Simulation summary

At the DFT-PBEsol level, N substituting for O (next to 1 Sn and 1 Zr) in Ba2ZrSnO6 (P4/mmm) (1 in 24) shows a net magnetic moment of the simulation cell (spin only) of 1 μB and a largest local magnetic moment (spin contribution) of 0.576 μB. According to DFT-PBEsol, a neutral V_Sc center (site 2 of 3) in monoclinic Sc5InN6 (P2/m) (24-atom supercell) (remark: doubtful) has a net magnetic moment of the simulation cell (spin only) of 0.233 μB and a largest local magnetic moment (spin contribution) of 0.056 μB. At the DFT-PBE level, a neutral V_Mo center in a sheet of MoSe2 (in-plane strain εxx = εyy = -1%, 36 atoms per cell) shows a net magnetic moment of the simulation cell (spin only) of 2.001 μB and a largest local magnetic moment (spin contribution) of 0.118 μB. According to DFT-PBEsol, a neutral V_Cd center (site 2 of 2) in trigonal MgCd2Zn3O6 (P3m1) (36-atom supercell) (remark: doubtful: the moment doesn't fit the electron count, so bands are partly filled on this k-mesh) has a net magnetic moment of the simulation cell (spin only) of 1.745 μB and a largest local magnetic moment (spin contribution) of 0.347 μB. At the DFT-PBE level, a neutral V_P center (site 2 of 2) in anti-bixbyite Mg3P2 (40-atom supercell) (remark: doubtful: the moment doesn't fit the electron count, so bands are partly filled on this k-mesh) shows a net magnetic moment of the simulation cell (spin only) of 0.849 μB and a largest local magnetic moment (spin contribution) of 0.015 μB. At the DFT-PBE level, a Cd_Ga center (3-fold site) in rhombohedral Ga2CS (R3m) (1/14 substitution) (remark: doubtful: the moment doesn't fit the electron count, so bands are partly filled on this k-mesh) shows a net magnetic moment of the simulation cell (spin only) of 0.555 μB and a largest local magnetic moment (spin contribution) of 0.037 μB. According to DFT-PBEsol, a neutral V_N center (site 1 of 6) in trigonal In2Ga3AlN6 (P3m1) (48-atom supercell) (remark: doubtful) has a net magnetic moment of the simulation cell (spin only) of 0.250 μB and a largest local magnetic moment (spin contribution) of 0.010 μB. According to vdW-DF-C09, vanadium incorporated on the Hf sublattice in orthorhombic Zr2HfSiO8 (Cmmm) (1/4 substitution) has a net magnetic moment of the simulation cell (spin only) of 1 μB and a largest local magnetic moment (spin contribution) of 1.001 μB. At the vdW-DF-cx level, a Bi_Te center in a sheet of Sc2Se2Te (1/7 substitution) (remark: doubtful: the moment doesn't fit the electron count, so bands are partly filled on this k-mesh) shows a net magnetic moment of the simulation cell (spin only) of 0.529 μB and a largest local magnetic moment (spin contribution) of 0.114 μB. According to DFT-PBE, P substituting for Si (site 7 of 11) in SnSi11 (P3m1) (1 in 44) (remark: doubtful) has a net magnetic moment of the simulation cell (spin only) of 0.482 μB and a largest local magnetic moment (spin contribution) of 0.019 μB. At the DFT (r2SCAN) level, a F_O center (site 1 of 2) in trigonal NaO (P31m) (1/18 substitution) shows a net magnetic moment of the simulation cell (spin only) of 1 μB. At the DFT (LDA) level, a N_O center (4-fold site) in rhombohedral MgCdSn2O6 (R3) (N doping level: 8.33%) shows a net magnetic moment of the simulation cell (spin only) of 1 μB and a largest local magnetic moment (spin contribution) of 0.639 μB.